{"formula": "amorphous In-Ga-Zn oxide (In:Ga:Zn = 2:2:1)", "case": "In atom (bonded to 5 O at 2.06 to 2.18 Å), defect-free, quenched sample 1", "xc": "r²SCAN with semicore states", "remark": "such values missed their lab check, which had only other elements; a learned potential made the glass", "¹¹⁵In NQCC (C_Q) [MHz]": 190}
{"formula": "a-InZnO (In:Zn = 1:3)", "case": "Zn atom (neighbours O at 1.95, 1.97 and 2.07 Å; H at 1.71 Å; nearest metal Zn at 2.94 Å; 1.71 Å from the defect) at an O vacancy holding two H (charge 0; as two H on metals; the missing O was bonded to 3 In and 1 Zn; nearest metals In at 2.1 Å, Zn at 2.1 Å, In at 2.2 Å, In at 2.6 Å and Zn at 2.9 Å)", "xc": "LAK ΔSCF on r²SCAN geometries", "remark": "not checked against measurements; a learned potential made the glass", "core-electron binding energy shift ΔCEBE of Zn 2p from the Zn mean in the defect-free film [eV]": 0.08}
{"formula": "AlH(N(CH3)3)* → AlH* + N(CH3)3* on the Al-terminated Al3Ta(110) surface", "xc": "RPBE//rev-vdW-DF2", "remark": "this method puts whole depositions too far uphill", "ΔE of reaction with adsorbates at infinite separation [eV]": 0.17}
{"formula": "InSb", "sg": "F-43m", "case": "intrinsic stacking fault on (111), under 2% compressive biaxial strain in the plane", "xc": "LDA on r²SCAN geometries", "remark": "not checked against measurements", "planar fault energy [mJ/m²]": 30.1}
{"formula": "gas-phase dissociation TiH4⁺ (rearranged) → TiH3⁺ (rearranged) + H", "xc": "ωB97M-V//ωB97X-D3(BJ)", "remark": "not checked against measurements; unsure, as CCSD(T) disagrees; spin-contaminated", "dissociation energy at 0 K [eV]": 2.05}
{"formula": "polar orthorhombic (Pca21) HfO2 with Sc on 6.25% of the cation sites and compensating vacancies on 1.56% of the O sites", "case": "(111) film at +2% biaxial strain, one quasi-random Hf30Sc2O63 cell", "xc": "DFT (r2SCAN)", "remark": "not checked against measurements", "lattice parameter a [Å]": 5.286, "b [Å]": 5.068, "c [Å]": 5.107}
{"formula": "amorphous HfO2 film surface with an areal OH density of 6.7/nm²", "case": "reaction O-[C4H12NSi]* + Hf(NEtMe)4 → O-Hf(NEtMe)3* + [C4H12NSi]NEtMe (Hf(NEtMe)4 = tetrakis(ethylmethylamido)hafnium) at a full inhibitor layer of bis(dimethylamino)dimethylsilane (bound by SiMe2(NMe2)2 + H* → SiC4H12N* + C2H7N; 1.7 per nm²), 1.19 nm² cell, gas at 10 Pa", "xc": "transition-state theory on r²SCAN+rVV10", "remark": "not checked against measurements; a higher saddle may lie on the way; from a constrained structure, not a true saddle; one patch of a glass that a learned potential made; other bonds change too; the true top may be higher; with estimated vibrations", "log10 of net reaction events per site per second at 150 °C, disregarding competing reactions": -16.8, "log10 of net reaction events per site per second at 250 °C, disregarding competing reactions": -14.6, "log10 of net reaction events per site per second at 350 °C, disregarding competing reactions": -13.2}
{"formula": "gaseous CH2FCF2⁻", "case": "singlet, in loosely held pieces, anion of: 1,1,2-trifluoroethyl radical", "xc": "ωB97X-D3(BJ)", "C-F distance (min.) [Å]": 1.338, "r(C-C) [Å]": 1.309, "C-H distance (min.) [Å]": 1.086}
{"formula": "freestanding 2H-phase WSe2 monolayer with one W atom replaced by Re under 2% in-plane biaxial compression", "xc": "hybrid DFT (HSE06)", "remark": "such sites, shapes and spins missed their lab check", "net spin polarization N_↑ − N_↓ in the -1 charge state [μB]": 0.0, "distance from Re to the nearest Se atom, charge state q = -1 [Å]": 2.44, "Bader charge on Re (q = -1) [e]": 0.61}
{"formula": "reaction Ir(C2H4)(Cp)* → Ir(C2H4)* + (Cp)* on Si-terminated IrSi(011) (axes b < a < c)", "xc": "r²SCAN+rVV10//rev-vdW-DF2", "remark": "this method puts whole depositions too far uphill", "ΔE of reaction with adsorbates at infinite separation [eV]": -0.17}
{"formula": "a single Rh adatom on bare RuAl(110)", "xc": "rev-vdW-DF2", "remark": "the same calculation in r2SCAN+rVV10 missed its lab check on barriers", "hopping barrier along the easiest diffusion direction [eV]": 0.480}
{"formula": "diamond cubic Si", "sg": "Fd-3m", "case": "As on Si's site next to Pt on Si's site, charge 0, spin 1/2, about Cs symmetry, nucleus: Si with 4 Si at 2.35 to 2.36 Å, 3.85 Å from the atom with the most spin, mean of 2 alike", "xc": "DD-PBE0 on HSE06 geometries", "∫(ρ↑ − ρ↓) dV over the atom's Voronoi cell [electrons]": 0.043}
{"formula": "sapphire (aluminum oxide)", "case": "Si_O", "xc": "DFT (r2SCAN)", "shortest Si–O separation, defect charge +1 [Å]": 1.83, "Δr(Si) from the lattice site, q = +1 [Å]": 0.82, "shortest Si–O separation, defect charge 0 [Å]": 1.95, "Δr(Si) from the lattice site, q = 0 [Å]": 0.66, "shortest Si–Al separation, defect charge -1 [Å]": 2.10, "Δr(Si) from the lattice site, q = -1 [Å]": 0.20}
{"formula": "Mo(CO)2⁻ + Br dissociation channel of electron attachment to an isolated MoBr(CO)2 molecule", "xc": "ωB97M-V//ωB97X-D3(BJ)", "remark": "not checked against measurements; unsure, as CCSD(T) disagrees; a ground state's spin is unsure", "0 K thermochemical threshold energy [eV]": 2.72}
{"formula": "zinc-blende GaAs", "sg": "F-43m", "case": "P on Ga's site, net spin 0 μB at charge +2 and 1 μB at charge +1", "xc": "DD-r²SCAN", "(+1/+2) level relative to the valence band maximum [eV]": 0.65, "(+1/+2) level's depth below the conduction band minimum [eV]": 0.70}
{"formula": "N-substituted TiO2 (rutile phase, 2 N replacing O, 1 O vacancy, 16 f.u. cell)", "case": "lowest arrangement found, stress-free, space group Cm, the ideal rutile cell's axes a ≤ b, single domain at 0 K and fixed strain", "xc": "DFT-PBEsol", "remark": "the same calculation in r2SCAN+rVV10 missed its lab check; the cell is polar, so this may be a frozen ferroelectric's response; undoped rutile TiO2 comes out much too soft", "minimum principal static relative permittivity": 87.3, "middle principal value of the diagonalised static permittivity tensor": 139, "largest principal zero-frequency dielectric constant": 451}
{"formula": "the gas-phase dissociation SO2F2⁺ → SO2F⁺ + F", "xc": "ωB97M-V//ωB97X-D3(BJ)", "remark": "not checked against measurements", "dissociation energy at 0 K [eV]": 2.28}
{"formula": "polar dissociation of an isolated Sn(SiCl3)Cl3 molecule to SnCl3⁻ and SiCl3⁺ by electron impact", "xc": "r²SCAN-D4//ωB97X-D3(BJ)", "remark": "not checked against measurements", "0 K thermochemical threshold energy [eV]": 6.35}
{"formula": "the transition state of the gas-phase reaction Al(CH3CH(CH3)O)(CH3)2 + Si(NH2)4 → Al(NHSi(NH2)3)(CH3CH(CH3)O)(CH3) + CH4", "case": "singlet path; second reactant: a molecular model of an amino group; surface modeled: silicon nitride", "xc": "ωB97X-D3(BJ)", "H-C distance (forming bond) [Å]": 1.43, "Mayer bond order (MBO) of the H–C bond being formed": 0.44}
{"formula": "monoclinic (P21/c) HfO2 with Nd on 6.25% of the cation sites and compensating vacancies on 1.56% of the O sites", "case": "stress-free, one quasi-random Hf30Nd2O63 cell", "xc": "DFT (r2SCAN)", "remark": "not checked against measurements", "pseudocubic lattice parameter, shortest axis [Å]": 5.139, "pseudocubic lattice parameter b_pc, with a_pc ≤ b_pc ≤ c_pc [Å]": 5.218, "maximum pseudocubic lattice parameter [Å]": 5.312}
{"formula": "Ta(CH2)(CH3)2Cl2 surface species on a TaSi2(10-12) slab with silicon termination", "xc": "rev-vdW-DF2", "remark": "this method missed its lab check", "energy of formation from Ta(s), CH4(g), HCl(g) and H2(g) [eV]": -0.59}
{"formula": "aqueous conversion of [MoO2(HPO4)(OH)(H2O)2]⁻ (distorted octahedral, singlet, ligand bound by 1 phosphoryl O, protonated at phosphoryl O) to [MoO2(HPO4)(OH)(H2O)]⁻ (octahedral, singlet, ligand bound by 2 phosphoryl O, protonated at phosphoryl O)", "case": "balanced by liquid water; ligand, in any protonation state: phosphate", "xc": "LC-ωPBE-D3(BJ)/SMD//B3LYP-D4 with no outer waters", "remark": "not checked against measurements", "standard ΔG at 25 °C [kJ/mol]": -7.5}
{"formula": "free-standing β-Ga2O3 (001) slab (C2/m phase) with 6 cation layers", "case": "indexed on a 12.2 × 3.0 × 5.8 Å cell, bare", "xc": "PBEsol on r²SCAN+rVV10 geometries", "remark": "not checked against measurements", "surface energy (mean of both faces) [J m-2]": 1.4, "energy relative to the bulk β (C2/m) phase [meV per cation]": 274.6, "magnitude of the vacuum-level step across the film [eV]": 0.00}
{"formula": "gaseous VCl3I", "case": "name: trichloroiodovanadium", "xc": "ωB97M-V//ωB97X-D3(BJ)", "V 3d AO contribution to the excess-electron MO (optimized anion) [%]": 72, "Cl 3p AO contribution to the excess-electron MO (optimized anion) [%]": 18, "I 5p AO contribution to the excess-electron MO (optimized anion) [%]": 8, "RMS radius of the excess-electron orbital in the relaxed anion [Å]": 1.5}